{"compound": "reorganized amorphous Si3N4 network with fluorine and NH present", "system": "one impact of a neutral 5 eV O atom, incident along the normal, on a line that passes 1.77 Å from H 0.7 Å above the top and 1.30 Å from N at the top, slab at 0 K, depths below the host's highest atom, negative above it", "method": "r²SCAN molecular dynamics", "remark": "one trajectory, not a mean; a learned potential made the glass", "instantaneous penetration depth of the projectile at 1.2 fs [angstrom]": -2.86, "instantaneous penetration depth of the projectile at 9.2 fs [angstrom]": -2.23, "instantaneous penetration depth of the projectile at 17.2 fs [angstrom]": -1.60, "instantaneous penetration depth of the projectile at 25.3 fs [angstrom]": -0.99, "instantaneous penetration depth of the projectile at 33.5 fs [angstrom]": -0.36, "instantaneous penetration depth of the projectile at 41.9 fs [angstrom]": 0.14}
{"compound": "4H-silicon carbide", "system": "H at an interstitial site next to vanadium on the Si site, 4H polytype, charge +1, spin 1/2, on the quasi-cubic site of Si, about C1 symmetry, nucleus: V with 1 H at 1.85 Å, 4 C at 1.89 to 2.19 Å and 3 Si at 2.55 to 2.62 Å, part of the defect and with the most spin", "method": "HSE06 hybrid DFT", "remark": "transition-metal guests' couplings missed their lab check; the orbital term is left out, and may be large", "A_iso(⁵¹V) [MHz]": -113, "⁵¹V anisotropic hyperfine coupling constant b (A_∥ = A_iso + 2b) [MHz]": -89.3}
{"compound": "amorphous In-Zn-O with In:Zn = 2:1", "system": "O atom (bonded to 4 In; 3.49 Å from the defect) at interstitial H (charge -1; as a hydroxyl; nearest metals Zn at 2.4 Å, In at 2.6 Å, In at 2.7 Å, Zn at 2.8 Å and In at 2.9 Å)", "method": "r2SCAN meta-GGA", "remark": "not checked against measurements; a learned potential made the glass; it may ionize in a larger cell; metals trap two of the electrons, and in HSE06 such forms are almost never as stable as charge +1; includes a lasting rearrangement of the glass; without the cell's charged background, about 0.2 eV higher per unit of positive charge; with the core hole its sign may differ", "O 1s BE shift (initial state only) vs. mean O BE of the defect-free film [eV]": -0.18, "initial-state chemical shift of the O 1s XPS binding energy from the same atom's defect-free value [eV]": 0.19}
{"compound": "cubic calcium fluoride", "system": "As on the F site", "method": "r2SCAN meta-GGA", "As off-site displacement, q = 0 [angstrom]": 1.68}
{"compound": "the gas-phase ligand exchange AlH(C2H5)2 + SiH4 → AlH2(C2H5) + SiH3CH2CH3", "method": "transition-state theory with Eckart tunneling on ωB97M-V//ωB97X-D3(BJ)", "remark": "not checked against measurements", "log10 k at 100 °C (high-pressure limit, k in cm³ molecule⁻¹ s⁻¹)": -27.2, "log10 k at 200 °C (high-pressure limit, k in cm³ molecule⁻¹ s⁻¹)": -24.4, "log10 k at 300 °C (high-pressure limit, k in cm³ molecule⁻¹ s⁻¹)": -22.6, "log10 k at 400 °C (high-pressure limit, k in cm³ molecule⁻¹ s⁻¹)": -21.3}
{"compound": "hafnium silicate", "space_group": "I41/amd", "system": "O vacancy defect next to Ti on the Hf site, in its lowest form at each charge", "method": "HSE06 hybrid DFT", "remark": "the supercell may bias an open shell's anisotropy; not checked against measurements", "P_min (q = +1, E_F at VBM), lowest principal value of the elastic dipole tensor P_ij (P > 0 for expansion) [eV]": -9.0, "middle eigenvalue of the elastic dipole tensor, charge state +1, E_F at the valence band maximum (positive for lattice expansion) [eV]": 0.7, "maximum eigenvalue of the elastic dipole tensor P_ij for q = +1 and E_F = E_VBM (positive = expansive) [eV]": 8.6}
{"compound": "zinc-blende GaAs", "space_group": "F-43m", "system": "interstitial W, net spin 2 μB at charge +2 and 1 μB at charge +1", "method": "HISS", "offset ΔQ of the potential energy curve minima for charge states +2 and +1 [amu^½ Å]": 2.87, "maximum atomic displacement between charge states +2 and +1 [angstrom]": 0.12}
{"compound": "monolayer PtSe2 on a polar monolayer of α-In2Se3-type Al2Se3", "system": "1×1 on 1×1 cells, the polar layer strained to fit, the polar layer's dipole away from PtSe2, which lies on its sixfold side", "method": "rev-vdW-DF2 with spin-orbit coupling", "remark": "not checked against measurements", "energy of the top of the valence band measured from the vacuum level on the upper side, at 0.28 of the distance from Γ to K [eV]": -5.686, "layer 1 character of the valence-band maximum (bottom layer = 1) [%]": 11, "layer 2 character of the valence-band maximum (bottom layer = 1) [%]": 89, "CBM at M vs. vacuum (top surface) [eV]": -5.109, "projected weight of the lowest-energy conduction band state on layer 1 from the bottom [%]": 96, "projected weight of the lowest-energy conduction band state on layer 2 from the bottom [%]": 4}
{"compound": "NiAl", "space_group": "Pm-3m", "system": "randomly placed Zr atoms on Al sites, 2.8 per 100 lattice sites, or 6% of the Al sites", "method": "DFT (PBEsol)", "volumetric mass density [g/cc]": 6.19, "(V − V_perfect)/V_perfect at equal number of lattice sites (uncertainty ≥ 0.5 pp) [%]": 2.7}
{"compound": "Cr at a Σ3(110) twist GB in bcc Mo", "system": "one solute atom per 0.84 nm²", "method": "r2SCAN meta-GGA", "remark": "only its sign was checked against measurements", "Δ(2γ_int) per solute atom in the Rice-Wang model, solute at its most stable site on either fracture surface (negative = embrittling) [eV]": -0.31, "change in work of separation per unit area (solute at its most stable site on either fracture surface) [J/m^2]": -0.06}
{"compound": "MFM capacitor at V = 0 (film: Pca21 Hf0.5Zr0.5O2 (001), both electrodes: TiN (111) with Ti termination)", "system": "8 cation planes thick, ordered alloy, rock-salt TiN strained to fit the film, abrupt single-domain model, polarization counted from cubic fluorite, with 1/2 O removed and 1/2 N added for each outermost cation at its top interface", "method": "RPBE on r²SCAN+rVV10 geometries", "remark": "not checked against measurements", "change in mean electron barrier of both interfaces on polarization reversal (P_up − P_down) [eV]": 0.00, "areal energy difference ΔE/A (polarised up minus polarised down) [J/m^2]": -0.09}
{"compound": "bare (010) face of beta-Ga2O3", "system": "C atom (bonded to 3 H and N; one of 4 alike) of intact adsorbed SiMe2(NMe2)2, coverage 0.73 per nm²", "method": "r²SCAN+rVV10", "remark": "the surface is metastable, as it has a lower form; at best metastable, as a reacted form is lower", "shortest C–H bond length [angstrom]": 1.09, "max. C-H bond distance [angstrom]": 1.10, "C–N bond length [angstrom]": 1.50, "height above the topmost non-hydrogen atom of the adsorbate-free surface [angstrom]": 2.1}
{"compound": "HZO", "space_group": "Pc", "system": "Sb on the Hf site, polar orthorhombic phase, Hf and Zr in alternate (001) planes, charge 0, spin 1/2, about C1 symmetry, nucleus: Sb with 6 O at 2.02 to 2.33 Å, part of the defect and with the most spin", "method": "HSE06 hybrid DFT", "remark": "this charge is never the stable one; the isotropic part lacks core polarization", "A_iso(¹²¹Sb) [MHz]": 16012, "axial component (A∥ − A_iso)/2 of the antimony-121 hyperfine tensor [MHz]": 85.9}
{"compound": "an O vacancy with added 2 H near the interface of amorphous Al2O3 on monolayer WSe2", "system": "1.7 Å into the amorphous Al2O3 from interface 1", "method": "HISS", "remark": "one site in one model; includes a wider rearrangement of the stack; the same calculation in HSE06 missed its lab check", "E(+2/0) − E_v, 1L-WSe2 [eV]": 0.93}
{"compound": "diamond-cubic germanium", "system": "substitutional Mn dopant, at the measured lattice, charge -1, spin 2, about Cs symmetry, nucleus: Ge with 4 Ge at 2.43 to 2.46 Å, 4.02 Å from the atom with the most spin, mean of 2 alike", "method": "HSE06 hybrid DFT", "N↑ − N↓ in the atom's Voronoi cell [electrons]": 0.010, "l = 0 projected spin population in the atom's PAW sphere [electrons]": 0.003, "local p-channel spin population (PAW-sphere projection) [electrons]": 0.003}
{"compound": "gas-phase TS for protolytic formation of SiHI2N(CH3)2 from SiH2I2 and HN(CH3)2 with release of H2", "system": "singlet path", "method": "ωB97X-D3(BJ)", "modulus of the imaginary frequency ω‡ [cm⁻¹]": 1517, "d(Si–H) of the additional bond between the reactants [angstrom]": 1.88, "Mayer bond order of the additional Si–H bond between the two reactants": 0.20, "Σq_Hirshfeld (atoms of reactant 1) [e]": -0.17}